Simulation summary

[r²SCAN+rVV10 shifted to the HSE06 gap] Rb3AlSb2 in Ibam, #72: refractive index along the a axis at 589 nm = 3.34, b-axis refractive index at 589 nm = 2.73, refractive index for 589 nm light polarised parallel to the c-axis = 3.21
[r²SCAN shifted to the HSE06 gap with spin–orbit coupling] Ba2BiScO5 in Cmc2_1, #36: refractive index along the a axis at 589 nm = 2.33, b-axis refractive index at 589 nm = 2.21, refractive index for 589 nm light polarised parallel to the c-axis = 2.23